Calculated properties

compound  case  theory  remark  result
low-density amorphous InGaZnO4 (4.75 g/cm³)  In atom (neighbours O at 2.05, 2.05, 2.11, 2.17 and 2.38 Å; nearest metal In at 3.16 Å; 3.01 Å from the defect) at an O vacancy (charge +1; the missing O was bonded to 3 In; nearest metals In at 2.2 Å, In at 2.3 Å, In at 3.0 Å, Zn at 3.2 Å and In at 3.7 Å)  DFT (r2SCAN)  a learned potential made the glass; this form is never the stable one in HSE06  s-projected atomic spin population (PAW sphere) 0.008 electrons; l = 1 projected spin population in the atom's PAW augmentation sphere 0.000 electrons; d component of the site-projected spin magnetisation (PAW sphere) 0.000 electrons
amorphous In-Ga-Zn oxide (In:Ga:Zn = 5:1:3)  In atom (neighbours O at 2.13, 2.18, 2.19, 2.20 and 2.60 Å; nearest metal Zn at 3.06 Å; 2.04 Å from the defect) with the most spin in its sphere at an O vacancy holding one H (charge 0; as H on metal; the missing O was bonded to 2 In, 1 Ga and 1 Zn; nearest metals In at 2.0 Å, In at 2.0 Å, In at 2.6 Å, In at 3.3 Å and Ga at 3.5 Å)  HSE06 on r2SCAN geometries  a learned potential made the glass; the structure isn't a minimum in HSE06; it may ionize in a larger cell; this form is never the stable one in HSE06  s-projected atomic spin population (PAW sphere) 0.110 electrons; l = 1 projected spin population in the atom's PAW augmentation sphere 0.045 electrons; d component of the site-projected spin magnetisation (PAW sphere) 0.008 electrons
amorphous In-Ga-Zn-O (In:Ga:Zn = 1:4:1)  In atom (neighbours O at 2.03, 2.12, 2.24 and 2.25 Å; nearest metal Ga at 3.11 Å; 1.9 Å from the defect) at an O vacancy (charge +1; the missing O was bonded to 1 In and 1 Ga; nearest metals Ga at 1.9 Å, In at 1.9 Å, Ga at 2.7 Å, Zn at 3.0 Å and Ga at 3.6 Å)  LAK on r2SCAN geometries  a learned potential made the glass; this form is never the stable one in HSE06  s-projected atomic spin population (PAW sphere) 0.058 electrons; l = 1 projected spin population in the atom's PAW augmentation sphere 0.059 electrons; d component of the site-projected spin magnetisation (PAW sphere) 0.008 electrons
amorphous Ga-Zn mixed oxide with a molar Ga-to-Zn ratio of 5:1  Ga atom (neighbours O at 1.82, 1.87, 1.94 and 1.97 Å; nearest metal Ga at 2.84 Å; 1.64 Å from the defect) at an O vacancy holding one H (charge 0; as H on metal; the missing O was bonded to 3 Ga; nearest metals Ga at 1.6 Å, Ga at 1.7 Å, Ga at 1.9 Å, Zn at 3.2 Å and Ga at 3.3 Å)  LAK on r2SCAN geometries  a learned potential made the glass; this form is never the stable one in HSE06  s-projected atomic spin population (PAW sphere) 0.034 electrons; l = 1 projected spin population in the atom's PAW augmentation sphere 0.034 electrons; d component of the site-projected spin magnetisation (PAW sphere) 0.013 electrons
amorphous In-Ga-Zn-O (In:Ga:Zn = 1:3:6)  O atom (neighbours Ga at 1.83 Å (which has 4 O), Zn at 1.93 Å (4 O), Zn at 2.01 Å (5 O), Ga at 2.28 Å (5 O); 2.53 Å from the defect) at interstitial H (charge 0; as H on metal; nearest metals Zn at 1.8 Å, Zn at 1.8 Å, Ga at 2.9 Å, Ga at 2.9 Å and Zn at 3.2 Å)  LAK on r2SCAN geometries  a learned potential made the glass; the structure isn't a minimum in HSE06; this form is never the stable one in HSE06  s-projected atomic spin population (PAW sphere) 0.004 electrons; l = 1 projected spin population in the atom's PAW augmentation sphere 0.081 electrons
amorphous In-Ga-Zn-O (In:Ga:Zn = 2:1:1)  O atom (neighbours Ga at 1.88 Å (which has 3 O), Zn at 2.06 Å (4 O), Zn at 2.09 Å (4 O), In at 2.30 Å (5 O); 2.35 Å from the defect) at an O vacancy (charge +1; the missing O was bonded to 1 In, 1 Ga and 1 Zn; nearest metals Ga at 1.7 Å, In at 1.9 Å, Zn at 2.0 Å, Ga at 3.2 Å and Zn at 3.5 Å)  HSE06 on r2SCAN geometries  a learned potential made the glass; this form is never the stable one in HSE06  s-projected atomic spin population (PAW sphere) 0.008 electrons; l = 1 projected spin population in the atom's PAW augmentation sphere 0.064 electrons
amorphous Ga-Zn mixed oxide with a molar Ga-to-Zn ratio of 1:2  Zn atom (neighbours O at 1.85, 1.87 and 2.05 Å; H at 1.81 Å; nearest metal Zn at 2.91 Å; 1.81 Å from the defect) at interstitial H (charge 0; as H on metal; nearest metals Zn at 1.8 Å, Zn at 1.8 Å, Zn at 2.0 Å, Zn at 2.6 Å and Ga at 2.8 Å)  LAK on r2SCAN geometries  a learned potential made the glass; the structure isn't a minimum in HSE06; this form is never the stable one in HSE06  s-projected atomic spin population (PAW sphere) -0.007 electrons; l = 1 projected spin population in the atom's PAW augmentation sphere 0.012 electrons; d component of the site-projected spin magnetisation (PAW sphere) 0.042 electrons
amorphous In-Ga-Zn-O (In:Ga:Zn = 1:3:2)  O atom (neighbours Zn at 1.94 Å (which has 4 O), In at 2.07 Å (5 O), Zn at 2.07 Å (5 O), In at 2.12 Å (5 O); 2.98 Å from the defect) at an O vacancy (charge +1; the missing O was bonded to 1 In and 2 Zn; nearest metals In at 2.0 Å, Zn at 2.0 Å, Zn at 2.5 Å, In at 3.4 Å and In at 3.4 Å)  HSE06 on r2SCAN geometries  a learned potential made the glass; this form is never the stable one in HSE06  s-projected atomic spin population (PAW sphere) 0.007 electrons; l = 1 projected spin population in the atom's PAW augmentation sphere 0.052 electrons
amorphous In-Ga-Zn-O (In:Ga:Zn = 2:1:2)  In atom (neighbours O at 2.12, 2.16, 2.18, 2.19, 2.19 and 2.51 Å; nearest metal Zn at 2.99 Å; 3.95 Å from the defect) at an O vacancy holding one H (charge 0; as H on metal; the missing O was bonded to 2 In and 1 Ga; nearest metals Ga at 1.6 Å, In at 1.8 Å, In at 3.2 Å, Ga at 3.2 Å and Zn at 3.5 Å)  DFT (r2SCAN)  a learned potential made the glass; this form is never the stable one in HSE06  s-projected atomic spin population (PAW sphere) -0.001 electrons; l = 1 projected spin population in the atom's PAW augmentation sphere -0.001 electrons; d component of the site-projected spin magnetisation (PAW sphere) 0.000 electrons
amorphous Ga-Zn oxide (Ga:Zn = 2:1)  Ga atom (neighbours O at 1.86, 1.89, 1.91, 1.91 and 2.29 Å; nearest metal Ga at 2.83 Å; 4.52 Å from the defect) at an O vacancy (charge +1; the missing O was bonded to 2 Ga and 1 Zn; nearest metals Zn at 1.9 Å, Ga at 1.9 Å, Ga at 2.5 Å, Ga at 3.1 Å and Ga at 3.2 Å)  LAK on r2SCAN geometries  a learned potential made the glass; this form is never the stable one in HSE06  s-projected atomic spin population (PAW sphere) 0.002 electrons; l = 1 projected spin population in the atom's PAW augmentation sphere 0.002 electrons; d component of the site-projected spin magnetisation (PAW sphere) 0.001 electrons
amorphous Ga-Zn mixed oxide with a molar Ga-to-Zn ratio of 1:1  O atom (neighbours Ga at 1.83 Å (which has 3 O), Ga at 1.85 Å (4 O), Zn at 1.91 Å (4 O); 2.95 Å from the defect) at an O vacancy (charge +1; the missing O was bonded to 1 Ga and 2 Zn; nearest metals Ga at 1.8 Å, Zn at 2.1 Å, Zn at 2.2 Å, Ga at 2.9 Å and Ga at 3.3 Å)  DFT (r2SCAN)  a learned potential made the glass; this form is never the stable one in HSE06  s-projected atomic spin population (PAW sphere) 0.011 electrons; l = 1 projected spin population in the atom's PAW augmentation sphere 0.047 electrons
amorphous In-Ga-Zn-O (In:Ga:Zn = 3:1:1)  H atom (neighbours In at 1.77 Å (which has 4 O), Ga at 2.02 Å (4 O); nearest O at 2.36 and 2.60 Å) at an O vacancy holding two H (charge +1; as two H on metals; the missing O was bonded to 1 In and 3 Zn; nearest metals Zn at 2.0 Å, Zn at 2.1 Å, In at 2.2 Å, Zn at 2.8 Å and Zn at 3.3 Å)  DFT (r2SCAN)  a learned potential made the glass; the structure isn't a minimum in HSE06; this form is never the stable one in HSE06  s-projected atomic spin population (PAW sphere) 0.039 electrons
amorphous form of Ga2O3  Ga atom (neighbours O at 1.80, 1.82, 1.83 and 1.87 Å; nearest metal Ga at 2.96 Å; 3.23 Å from the defect) at an O vacancy (charge +1; the missing O was bonded to 3 Ga; nearest metals Ga at 1.5 Å, Ga at 1.8 Å, Ga at 2.3 Å, Ga at 3.2 Å and Ga at 3.3 Å)  LAK on r2SCAN geometries  a learned potential made the glass; this form is never the stable one in HSE06  s-projected atomic spin population (PAW sphere) -0.003 electrons; l = 1 projected spin population in the atom's PAW augmentation sphere -0.004 electrons; d component of the site-projected spin magnetisation (PAW sphere) 0.000 electrons
amorphous In-Ga-Zn-O (In:Ga:Zn = 1:2:1)  Zn atom (neighbours O at 1.99, 2.05, 2.06 and 2.08 Å; H at 1.60 Å; nearest metal Ga at 2.79 Å; 1.6 Å from the defect) at interstitial H (charge 0; as H on metal; nearest metals Zn at 1.6 Å, Ga at 2.6 Å, Zn at 3.2 Å, Ga at 3.4 Å and In at 3.4 Å)  DFT (r2SCAN)  a learned potential made the glass; the structure isn't a minimum in HSE06; this form is never the stable one in HSE06  s-projected atomic spin population (PAW sphere) -0.007 electrons; l = 1 projected spin population in the atom's PAW augmentation sphere 0.025 electrons; d component of the site-projected spin magnetisation (PAW sphere) 0.106 electrons
amorphous In-Ga mixed oxide with a molar In-to-Ga ratio of 1:5  Ga atom (neighbours O at 1.90, 1.91, 1.99, 2.00 and 2.07 Å; nearest metal Ga at 3.05 Å; 4.89 Å from the defect) at an O vacancy (charge +1; the missing O was bonded to 3 Ga; nearest metals Ga at 1.2 Å, Ga at 1.8 Å, Ga at 3.3 Å, Ga at 3.6 Å and Ga at 3.6 Å)  LAK on r2SCAN geometries  a learned potential made the glass; this form is never the stable one in HSE06  s-projected atomic spin population (PAW sphere) 0.005 electrons; l = 1 projected spin population in the atom's PAW augmentation sphere 0.003 electrons; d component of the site-projected spin magnetisation (PAW sphere) 0.000 electrons
amorphous In-Ga mixed oxide with a molar In-to-Ga ratio of 1:1  O atom (neighbours Ga at 1.80 Å (which has 4 O), Ga at 2.08 Å (5 O), In at 2.14 Å (4 O); 3.62 Å from the defect) at an O vacancy holding one H (charge 0; as H on metal; the missing O was bonded to 2 In and 1 Ga; nearest metals Ga at 1.8 Å, In at 2.3 Å, In at 2.6 Å, In at 3.7 Å and In at 3.7 Å)  DFT (r2SCAN)  a learned potential made the glass; it may ionize in a larger cell; this form is never the stable one in HSE06  s-projected atomic spin population (PAW sphere) 0.010 electrons; l = 1 projected spin population in the atom's PAW augmentation sphere 0.068 electrons
amorphous In-Ga-Zn-O (In:Ga:Zn = 2:3:1)  In atom (neighbours O at 2.07, 2.08, 2.18, 2.27 and 2.29 Å; nearest metal In at 3.12 Å; 4.51 Å from the defect) at an O vacancy (charge +1; the missing O was bonded to 3 In; nearest metals In at 2.0 Å, In at 2.1 Å, In at 2.5 Å, Zn at 3.4 Å and Ga at 3.5 Å)  HSE06 on r2SCAN geometries  a learned potential made the glass; this form is never the stable one in HSE06  s-projected atomic spin population (PAW sphere) 0.005 electrons; l = 1 projected spin population in the atom's PAW augmentation sphere 0.001 electrons; d component of the site-projected spin magnetisation (PAW sphere) 0.001 electrons